First-principles data

At the harmonic transition-state theory on r2SCAN+rVV10//rev-vdW-DF2 level, the surface reaction Ti(NH)F(ads) + H(ads) → Ti(NH)(ads) + HF(ads) on N/Ti-terminated TiN(100) (remark: the same calculation in rev-vdW-DF2 missed its lab check on barriers; freeing the products takes more than this barrier; a reactant or product has no intact minimum) shows a log10 of the forward rate coefficient in s⁻¹ per surface site at 200 °C, for unit coverages of the reactants of -15.5, a log10 of the forward rate coefficient in s⁻¹ per surface site at 300 °C, for unit coverages of the reactants of -10.4 and a log10 of the forward rate coefficient in s⁻¹ per surface site at 400 °C, for unit coverages of the reactants of -6.8.
According to harmonic transition-state theory on rev-vdW-DF2, the loss of one H atom from adsorbed CHCHCHCHCHCHCCH to the Cu(111) surface, leaving CHCHCHCHCHCHCC* and H* (remark: this method missed its lab check on barriers) has a log10(k$_f$/s⁻¹) at 200 °C of 0.6, a log10(k$_f$/s⁻¹) at 300 °C of 2.9, a log10(k$_f$/s⁻¹) at 400 °C of 4.5 and a lg(k$_{rev}$/s⁻¹) at 300 °C, site-normalised, unit coverages of 4.6.